First-principles data

* Ga2Sn2S5(010) surface in Pna2_1, No. 33: r2SCAN meta-GGA surface formation energy 0.3 J/m^2
* Li2InBi in Fm-3m, (111) surface: r2SCAN+rVV10 (remark: perhaps lowered by a distortion) surface formation energy 0.5 J/m^2
* Sr2Mg12Pt7(12-31) surface in P-6, No. 174: r2SCAN meta-GGA surface formation energy 1.0 J/m^2
* Ca2TiRuO6 in P21/c, (11-1) surface: r2SCAN meta-GGA surface formation energy 1.4 J/m^2
* K5CuAs2 in P63/mmc, (10-11) surface: r2SCAN+rVV10 surface formation energy 0.4 J/m^2
* Sc5Ga3(114) surface in I4/mcm, No. 140: r2SCAN+rVV10 surface formation energy 1.6 J/m^2
* CuCr2Te4(210) surface in Fd-3m, No. 227: r2SCAN meta-GGA surface formation energy 0.6 J/m^2
* GaAlSb2(211) surface in I-42d, No. 122: r2SCAN+rVV10 surface formation energy 0.8 J/m^2